Computed values

Within G₀W₀@r²SCAN + r²SCAN relaxation energies, a F interstitial defect in α-aluminum oxide (No. 167) (remark: a lower state may be missing; an unsure finite-size correction; the carriers may be the host's own; a charge may not be stable; the host's gap may be too narrow; the carriers probably lie mostly on the host's atoms; not converged with the cell's size; not checked against measurements) is found to have a transition level above valence band (+3/+2) of 0.94 eV.